DFT results

Within scattering in proportion to the density of states in r2SCAN with spin-orbit coupling, cubic Li3Se4TiTl [P-43m] (temperature: 600, doping: 21) is found to have a Seebeck coefficient with 10²¹ electrons per cm³ at 600 K, with scattering in proportion to the density of states of -91 μV/K and a Seebeck coefficient with 10²¹ holes per cm³ at 600 K, with scattering in proportion to the density of states of 130 μV/K.